Task: estimate the r2SCAN result for IrInSb (space group F-43m).
Answer: magnetic moment 0.00 μ_B/atom

Task: estimate the r2SCAN result for Ca₆Ni₁₆P₇ (space group Fm3̄m).
Answer: cell volume per atom 13.2 Å³ per atom

Task: estimate the r2SCAN result for Cs2Cr7O16 (space group P-42m).
Answer: cell volume per atom 19.7 Å³ per atom

Q: What does r2SCAN give for CeRhAs (space group P6₃mc)?
A: The magnetic moment is 0.00 μ_B/atom.

Task: estimate the PBEsol result for Ti₄CuP₃ (space group P3̄1m).
Answer: cell volume per atom 13.8 Å³ per atom

Q: What does r2SCANh give for gallium tantalate (space group I4₁md)?
A: The heat of formation is -2.67 eV atom⁻¹.

Task: estimate the r2SCAN+D4 result for NbTeSe (space group C2/m).
Answer: magnetic moment 0.00 μ_B/atom

Task: estimate the r2SCAN+rVV10 result for Na2CdS2 (space group Ibam).
Answer: magnetic moment 0.00 μ_B/atom

Task: estimate the r2SCAN result for GdPd₆Pb (space group Fm3̄m).
Answer: heat of formation -0.56 eV atom⁻¹

Task: estimate the r2SCAN result for BaCu2Sb2 (space group P4/nmm).
Answer: cell volume per atom 23.6 Å³ per atom

In the lab, NaMnO2 (β, Pmmn) shows a density of 4.2 g/cm³.
Task: estimate the r2SCAN+rVV10 result for alpha-sodium manganese dioxide (space group C2/m).
Answer: density ρ 4.31 g/cm^3, energy above the convex hull of competing phases -65 meV atom⁻¹ and cohesive energy 4.69 eV atom⁻¹

Q: What does r2SCAN+rVV10 give for Cs₂NaGaI₆ (space group Fm3̄m)?
A: The cell volume per atom is 40.6 Å³ per atom.

Task: estimate the r2SCAN result for PaON (space group F4̄3m).
Answer: cell volume per atom 13.1 Å³ per atom

Q: What does r2SCAN+rVV10 give for LuInTe₂ (space group P6₃/mmc)?
A: The cell volume per atom is 32.2 Å³ per atom.

Task: estimate the r2SCAN+D4 result for Cd3SbSe4I (space group P63mc).
Answer: density ρ 5.53 g/cm^3

Task: estimate the r2SCAN+rVV10 result for La6PtI10 (space group P-1).
Answer: magnetic moment 0.00 μ_B/atom

In the lab, Rb2Te (phase not stated) shows a band gap of 3.3 eV.
Q: What does HSE06 give for antifluorite rubidium telluride?
A: The calculated E_gap is 2.71 eV.

Q: What does r2SCAN+rVV10 give for mercuric oxide (space group Pbcm)?
A: The magnetic moment is 0.00 μ_B/atom.

Task: estimate the the learned potential PET-MAD, at its own relaxed structure and not DFT's result for Li₉Zn₈Pb₃ (space group I4̄).
Answer: volume per atom (ML potential) 16.61 Å³ per atom, energy of formation ΔEf from a machine-learned interatomic potential -0.225 eV atom⁻¹ and energy relative to competing phases (MLIP) 59 meV atom⁻¹

Q: What does r2SCAN give for NaAgTa2O6 (space group R-3)?
A: The calculated E_gap is 3.32 eV.

Task: estimate the HSE06 result for Cs₂AgCuO₂ (space group Pnnm).
Answer: calculated E_gap 2.30 eV

Task: estimate the r2SCAN result for CaGeF₆ (space group Pna2₁).
Answer: static dielectric constant κ 5.4

Q: What does r2SCAN give for MoP₂O₇ (space group P2₁)?
A: The heat of formation is -2.24 eV atom⁻¹.

Task: estimate the r2SCAN result for RbNa₂ScF₆ (space group R3c).
Answer: magnetic moment 0.00 μ_B/atom

Task: estimate the r2SCAN result for Ba₂CuO₂(CO₃) (space group I4̄2m).
Answer: heat of formation -2.17 eV atom⁻¹

Q: What does r2SCAN+U give for MgZr5V4F30 (space group P-1)?
A: The magnetic moment is 0.00 μ_B/atom.

Q: What does r2SCAN give for perovskite sodium antimonate?
A: The shear modulus is 106.8 GPa and the Young's modulus is 259 GPa.

Task: estimate the r2SCAN result for LiMn₂FeO₄ (space group I4̄).
Answer: magnetic moment 0.62 μ_B/atom

Task: estimate the PBE result for NaYSe₂ (space group Fd3̄m).
Answer: magnetic moment 0.00 μ_B/atom

Q: What does r2SCAN give for LaAgO₃ (space group Pbcm)?
A: The density ρ is 6.53 g/cm^3, the energy above the convex hull of competing phases is -9 meV atom⁻¹ and the cohesive energy is 5.06 eV atom⁻¹.

Q: What does GW (G₀W₀@r2SCAN) give for beryllium metaphosphate (space group P2₁/c) (start: r²SCAN)?
A: The calculated E_gap is 10.14 eV.

Q: What does HSE06+D3 give for TlIrO₂ (space group R3̄m)?
A: The cell volume per atom is 13.4 Å³ per atom.